Computed values

crystal & space group & system & functional & remark & result \\
\hline
Pt2NiIn & P4/mmm & - & PBEsol & - & lowest q = 0 optical phonon frequency ν_opt (minus sign if imaginary) 95.38 cm-1 \\
Rb2CdZrO4 & I-4 & - & MACE-MPA-0 (machine-learned potential) & without LO-TO splitting & highest Γ-point phonon frequency 700 cm-1 \\
Pt2AuZn3 & P4/mmm & - & PET-OMAD-S (machine-learned potential) & - & single-crystal elastic constant C44 61.08 GPa; polycrystalline Poisson's ratio ν (Hill average) 0.358; longitudinal wave speed c_L in a polycrystal 3.937 km s⁻¹; aggregate shear-wave velocity V_S 1.851 km s⁻¹; Θ_D (elastic) 255.0 K \\
CsK2Br3 & I4/mmm & - & PBEsol & doubtful & orientationally averaged effective hole mass (harmonic average) 1.348 m_0 \\
Sc3Ru3BP2 & P-62m & - & r2SCAN+SOC & doubtful: it includes the strain energy of another functional's geometry & enthalpy of formation -1.2 eV atom⁻¹ \\
Mg2Sn2P3As & C2 & +1.5% biaxial strain in the (001) plane & HSE06 & - & lowest q = 0 optical phonon frequency ν_opt (minus sign if imaginary) 85.35 cm-1 \\
Ti2IClBr4 & Pm & - & rVV10 & - & G_VRH 8.67 GPa; E_VRH 22.18 GPa; polycrystalline Poisson's ratio ν (Hill average) 0.279; density of states N(E) averaged over approximately E_F ± 0.2 eV 0.733 states/eV per atom \\
L12 ZrRh3 & - & - & PBEsol & - & enthalpy of formation -0.7 eV atom⁻¹ \\